DFT results

r2SCAN predicts that the (10-1) surface of Hf12O23 in C2 has a γ_surf of 1.55 J m⁻².
r2SCAN predicts that Ti₃WN₅ in P3m1, #156 has a computed bandgap energy of 0.00 eV.